Within EAM (force field), W5Ag (space group Cmmm) (+2% biaxial strain in the (001) plane, other dimensions held) (remark: without LO-TO splitting) is found to have a top optical phonon of 215 cm-1.
SrMnGe (space group P4/nmm, no. 129) (+2% uniaxial strain along [001]) was studied in PBEsol (remark: without LO-TO splitting), where its top optical phonon equals 281 cm-1.
Within PET-OMat-S (machine-learned potential), Zr3Co4Ge4 (space group Immm, no. 71) (-2.4% biaxial strain in the (001) plane, other dimensions held) (remark: without LO-TO splitting) is found to have a top optical phonon of 328 cm-1.
AlNiCu4 (space group P4/mmm, no. 123) was studied in PBEsol (remark: doubtful: it relaxed to a cell whose proportions differ from the given one's by over 8%; without LO-TO splitting), where its top optical phonon equals 310 cm-1.
Ca3PBr3 (space group Pm-3m, no. 221) (-1.5% uniaxial strain along [001]) was studied in r2SCAN+D3(BJ) (remark: without LO-TO splitting), where its top optical phonon equals 259 cm-1.
Within vdW-DF2, Ba2AlBiO6 (space group Fm-3m) (remark: without LO-TO splitting) is found to have a top optical phonon of 572 cm-1.
Within PET-OMAD-S (machine-learned potential), Sr4GeSe5 (space group I4, no. 79) (on the lattice of Ca4GeSe5) (remark: without LO-TO splitting) is found to have a top optical phonon of 211 cm-1.
Ni2CuAl3 (space group Cmmm, no. 65) was studied in EAM (force field) (remark: without LO-TO splitting), where its top optical phonon equals 312 cm-1.
TaGaOCl4 (space group C2, no. 5) was studied in rVV10 (remark: without LO-TO splitting), where its top optical phonon equals 511 cm-1.
Within r2SCAN+rVV10, Ga2Se2Te (space group R-3m) (+0.5% biaxial strain in the (0001) plane) (remark: without LO-TO splitting) is found to have a top optical phonon of 234 cm-1.
CuAl (space group P6/mmm, no. 191) (on the lattice of NiAl) was studied in MACE-MPA-0 (machine-learned potential) (remark: without LO-TO splitting), where its top optical phonon equals 407 cm-1.
Within r2SCAN, NiCu (space group Pm-3m, no. 221) (remark: without LO-TO splitting) is found to have a top optical phonon of 273 cm-1.
ordered In0.25Al0.75Sb0.25As0.75 (space group P3m1, no. 156) (-3% biaxial strain in the (10-10) plane) was studied in PBEsol (remark: without LO-TO splitting), where its top optical phonon equals 383 cm-1.
Al2PAsO8 (space group Cmmm, no. 65) (+2.4% shear strain between [001] and [100]) was studied in HSE06 (remark: without LO-TO splitting), where its top optical phonon equals 913 cm-1.
Cu3AgCl4 (space group I-42m, no. 121) (+0.8% biaxial strain in the (001) plane) was studied in PBEsol (remark: without LO-TO splitting), where its top optical phonon equals 252 cm-1.
Within PET-MAD-S 1.6 (machine-learned potential), In5N3P2 (space group R3m, no. 160) (remark: without LO-TO splitting) is found to have a top optical phonon of 561 cm-1.
Within optPBE-vdW, AgIn3As2S2 (space group P-4m2, no. 115) (at 1.5 GPa) (remark: without LO-TO splitting) is found to have a top optical phonon of 276 cm-1.
Within PBEsol, Na4BaP2 (space group R-3m, no. 166) (on the lattice of Na4RaP2) (remark: without LO-TO splitting) is found to have a top optical phonon of 238 cm-1.
Ti2Ag (space group I4/mmm, no. 139) (+2% uniaxial strain along [100]) was studied in PBEsol (remark: without LO-TO splitting), where its top optical phonon equals 298 cm-1.
Ca2Mn4PbGe3 (space group Amm2, no. 38) was studied in r2SCAN (remark: doubtful; without LO-TO splitting), where its top optical phonon equals 238 cm-1.
Within PET-MAD-S 1.6 (machine-learned potential), ZrHf2C2 (space group Immm, no. 71) (remark: without LO-TO splitting) is found to have a top optical phonon of 583 cm-1.
Within PBEsol, Ag8Ga (space group I4/mmm, no. 139) (remark: without LO-TO splitting) is found to have a top optical phonon of 158 cm-1.
ordered CsLi2P0.5Sb0.5 (space group Pmm2, no. 25) was studied in HSEsol+SOC (remark: without LO-TO splitting), where its top optical phonon equals 462 cm-1.
FeMn3B2 (space group Fmm2) (-1% biaxial strain in the (001) plane) was studied in PBEsol (remark: without LO-TO splitting), where its top optical phonon equals 631 cm-1.
Within r2SCAN, Ba3Lu4O9 (space group R3) (+1.5% uniaxial strain along [1-100], other dimensions held) (remark: without LO-TO splitting) is found to have a top optical phonon of 672 cm-1.
Within PBEsol, YFe2GeSi (space group I4mm, no. 107) (remark: without LO-TO splitting) is found to have a top optical phonon of 432 cm-1.
Sr6AlFeO2 (space group Fm-3m) (-0.5% uniaxial strain along [111]) was studied in MACE-MPA-0 (machine-learned potential) (remark: without LO-TO splitting), where its top optical phonon equals 255 cm-1.
Within r2SCAN, InGdPtGe2 (space group I-4m2, no. 119) (remark: without LO-TO splitting) is found to have a top optical phonon of 231 cm-1.
Within PET-OMAD-S (machine-learned potential), CuAu2In (space group P4/mmm) (remark: without LO-TO splitting) is found to have a top optical phonon of 161 cm-1.
Within PBEsol, ordered Rb0.5K0.5SbS2 (space group C2, no. 5) (+1.6% biaxial strain in the (001) plane, other dimensions held) (remark: without LO-TO splitting) is found to have a top optical phonon of 328 cm-1.
Within LDA, CsCl-type NiAl (+1% uniaxial strain along [110]) (remark: without LO-TO splitting) is found to have a top optical phonon of 313 cm-1.
Within PBEsol, VAl (space group R-3m, no. 166) (remark: without LO-TO splitting) is found to have a top optical phonon of 348 cm-1.